r2SCAN+rVV10 gives La3GeS2 (Immm) a shear modulus of elasticity of 43.6 GPa, an E of 109 GPa, a Poisson's ratio of 0.26, a volumetric mass density of 5.64 g/cm^3, a bulk modulus B of 74.5 GPa and a universal anisotropy index A^U of 1.3.